First-principles data

With PET-MAD (a learned potential), we obtain for a Σ17(410) boundary in molybdenum whose interstice 1 is occupied by carbon an average segregation energy per defect of -2.04 eV, a boundary energy γ of 1.05 J/m^2 and a grain boundary expansion of 0.253 Å. Calculations on a Cu Σ11(113) GB with a vacancy at the compressed site (2× supercell) with r2SCAN (our DFT code, relaxing) yield an average segregation energy per defect of -0.0239 eV, a boundary energy γ of 1.23 J/m^2 and a grain boundary expansion of 0.564 Å. Calculations on the S-segregated Σ5(310) boundary in Mo (interstitial position 1) with PET-MAD (a learned potential) yield an average segregation energy per defect of -2.58 eV, a boundary energy γ of -0.993 J/m^2 and a grain boundary expansion of 0.748 Å. With PET-MAD (a learned potential), we obtain for a (11-23) grain boundary in Ru with S in hole 2 and S in hole 3 an average segregation energy per defect of -1.68 eV, a boundary energy γ of -0.327 J/m^2 and a grain boundary expansion of 1.02 Å. Calculations on the Mo Σ3(111) GB with O interstitials at sites 1 and 3 in a 3× supercell with PET-MAD (a learned potential) yield an average segregation energy per defect of -1.86 eV and a grain boundary expansion of 0.447 Å. With PET-MAD (a learned potential), we obtain for a 2-fold supercell of the (10-11) grain boundary in ruthenium with one expanded site and one compressed site left vacant an average segregation energy per defect of 0.0214 eV and a grain boundary expansion of 0.687 Å. With r2SCAN (VASP, on a learned potential's structure, coarse mesh), we obtain for a (10-13) grain boundary in Ru with C in hole 1 an average segregation energy per defect of -1.12 eV. With DFT-r2SCAN, we obtain for a 3-fold supercell of the Σ11(113) grain boundary in copper with sulfur replacing the host atom at the most spacious site an average segregation energy per defect of -0.229 eV, a boundary energy γ of 0.241 J/m^2 and a grain boundary expansion of 0.627 Å. Calculations on a Σ13(510) grain boundary in W with C at interstitial site 1 and P at the roomy substitutional site with PET-MAD (a learned potential) yield an average segregation energy per defect of -1.68 eV and a grain boundary expansion of 1.08 Å. With PET-MAD (a learned potential), we obtain for a Σ7 twist (111) grain boundary in Cu, second form, with C in hole 1 and C for its roomy atom an average segregation energy per defect of -0.645 eV, a boundary energy γ of 0.122 J/m^2 and a grain boundary expansion of 0.659 Å.